ωB97X-D3(BJ) predicts that gaseous GeMe3(acac) (name: (acetylacetonato)trimethylgermane) has a Hirshfeld charge of the germanium atom of 0.48 e, a least positive Hirshfeld group charge among the methyl ligands of -0.10 e, a most positive Hirshfeld partial charge among the CH3 ligands of -0.07 e and a Hirshfeld partial charge on the acetylacetonate (acac) group of -0.22 e.
r2SCAN gives an In atom (neighbours O at 2.05, 2.07, 2.16 and 2.18 Å; nearest metal Ga at 3.03 Å; 2.17 Å from the defect) at an O vacancy (charge +1; the missing O was bonded to 1 In, 1 Ga and 1 Zn; nearest metals Ga at 1.7 Å, Zn at 2.1 Å, In at 2.2 Å, Zn at 2.8 Å and Zn at 3.0 Å) in amorphous InGaZnO4 (remark: not checked against measurements; a learned potential made the glass; this method's Ga and In couplings were 30 to 70% too small in two measured radicals; the isotropic part lacks core polarization; this form is never the stable one in HSE06) a ¹¹⁵In isotropic hyperfine coupling constant of 337 MHz, a ¹¹⁵In HFCC (smallest-magnitude principal component) of 313 MHz, a ¹¹⁵In HFCC (intermediate-magnitude principal component) of 320 MHz and a largest-magnitude principal value of the ¹¹⁵In hyperfine tensor of 379 MHz.
r2SCAN predicts that a Ga atom (bonded to 5 O at 1.87 to 2.17 Å) in amorphous In-Ga-Zn oxide (In:Ga:Zn = 2:3:1) (defect-free, quenched sample 2) (remark: such values missed their lab check; a learned potential made the glass) has a ⁷¹Ga quadrupolar coupling constant C_Q of 19.0 MHz and a quadrupolar asymmetry parameter η_Q of 0.31.
r2SCAN-D4//ωB97X-D3(BJ) predicts that the gas-phase dissociative ionization e⁻ + c-C4H3F5 → C4H3F4 (SMILES F[C]1CC(F)C1(F)F) + F⁺ + 2 e⁻ (parent molecule: 1,1,2,2,3-pentafluorocyclobutane) has a thermodynamic threshold energy at 0 K of 22.43 eV.
rev-vdW-DF2 predicts that trisilylamine adsorbed on TiN(111), with a full layer of O in the places of the next N, and H on one O in three (intact molecule, surface coverage 1.08 nm^-2) (remark: not checked against measurements; an idealized termination) has an adsorption energy, defined as E(adsorbate/surface) − E(surface) − E(free adsorbate) of -0.67 eV.
HSE06 on r2SCAN geometries gives an In atom (bonded to 5 O; to 6 O without the defect; 2.42 Å from the defect) at an O vacancy (charge +2; the missing O was bonded to 3 In and 1 Zn; nearest metals In at 2.3 Å, In at 2.4 Å, In at 2.4 Å, Zn at 2.7 Å and Ga at 3.6 Å) in amorphous multicomponent oxide with In, Ga and Zn cations in a mole ratio of 4:1:1 (remark: such values missed their lab check, which had only other elements; a learned potential made the glass; includes a lasting rearrangement of the glass) a ¹¹⁵In nuclear quadrupole coupling constant (C_Q) of 279 MHz.
r2SCAN predicts that an O atom (bonded to 1 In and 2 Ga; 3.74 Å from the defect) at interstitial H (charge -1; as a hydroxyl; nearest metals Ga at 2.5 Å, Ga at 2.5 Å, Ga at 2.5 Å, In at 2.5 Å and Ga at 3.1 Å) in amorphous indium gallium oxide with an atomic In:Ga ratio of 1:1 (remark: not checked against measurements; a learned potential made the glass; metals trap two of the electrons, and in HSE06 such forms are almost never as stable as charge +1; includes a lasting rearrangement of the glass; without the cell's charged background, about 0.2 eV higher per unit of positive charge; with the core hole its sign may differ) has an initial-state oxygen 1s core-electron binding energy minus its mean value in the film without defects of -0.09 eV and an O 1s binding energy shift without final-state effects, relative to the same atom in the absence of the defect of -0.18 eV.
ωB97M-V//ωB97X-D3(BJ) predicts that the formation of the CF2⁺/O⁻ ion pair in electron collisions with free COF2 molecules (remark: not checked against measurements) has a thermodynamic threshold energy at 0 K of 16.66 eV.
RPBE//r2SCAN+rVV10 gives the etch step (*Ge)2(*SiF)SiF + HF(g) → (*Ge)2SiF2 + *SiHF (HF breaking the Si-Si dimer bond; Ge in place of two of the site's Si neighbours) on (2×1) Si(100) with F on every dimer atom, one each (1.18 nm^2 surface supercell) (remark: not checked against measurements) a reactant adsorption energy before reaction (negative means binding) of 0.06 eV and a ΔE_rxn (separated reactants → product) of -0.91 eV.
r2SCAN with half a core hole gives an O atom (of a hydroxyl; neighbours Zn at 2.01 Å (which has 4 O), In at 2.17 Å (5 O), In at 2.30 Å (6 O); H at 1.002 Å; 1.0 Å from the defect) at interstitial H (charge +1; as a hydroxyl; nearest metals Zn at 2.2 Å, Ga at 2.5 Å, In at 2.7 Å, In at 2.7 Å and In at 2.7 Å) in amorphous multicomponent oxide with In, Ga and Zn cations in a mole ratio of 5:1:3 (remark: such values missed their lab check; a learned potential made the glass; the structure isn't a minimum in HSE06) an O K-edge absorption onset shift relative to the same atom without the defect of 2.26 eV and an O K-edge XAS spectral centroid relative to that of the same atom in the absence of the defect of 1.33 eV.
DD-PBE0 + transition-state theory with r2SCAN prefactors gives interstitial hydrogen in amorphous indium zinc oxide (In:Zn = 1:1) (simulation cell of 162 atoms, sample ID 5) (remark: a learned potential made the glass; the activation energy is too high, to judge by measurements) a log10(D [cm²/s]) (q = +1, T = 100 °C) of -19.0, a log10(D [cm²/s]) (q = +1, T = 200 °C) of -15.1, a log10(D [cm²/s]) (q = +1, T = 300 °C) of -12.6 and a log10(D [cm²/s]) (q = +1, T = 400 °C) of -10.9.
CCSD(T)//ωB97X-D3(BJ) predicts that the process e⁻ + Sn(SiH3)2 → Sn(SiH3)⁻ + SiH3 (DEA, gas phase) (remark: not checked against measurements) has a thermodynamic threshold energy at 0 K of 0.61 eV.